Simulation summary

| crystal | symmetry | case | functional | remark | result |
|---|---|---|---|---|---|
| Cu2CdGeTe4 | I-42m | +2.4% biaxial strain in the (001) plane | DFT-r2SCAN | - | volume 29 Å³ per atom |
| γ-O$_5$Ti$_3$ | C2/c, no. 15 | - | MVS | doubtful: the average over energy may be far from the value at the Fermi level itself, and can even change the other way | density of states within about 0.4 eV of the Fermi level 0.702 states/eV per atom |
| AlPd$_4$ | I4/m, no. 87 | - | DFT (LDA) | - | computed band gap 0.0 eV |
| MoNb$_3$Si$_2$ | Fmm2, no. 42 | - | DFT-PBEsol | - | volume 16 Å³ per atom |